[rev-vdW-DF2] solid Fe(C20H28) (C20H28 has SMILES CC(C)(C)C([c-]1cccc1)C([c-]1cccc1)C(C)(C)C), crystal type: molecular, space group: Pbca, formula units per cell: 8: mean Fe-C bond length = 2.025 Å, shortest intermolecular H-H contact = 2.13 Å, shortest intermolecular C-H contact = 2.75 Å, shortest intermolecular C-C contact = 3.52 Å, shortest intermolecular Fe-C contact = 4.09 Å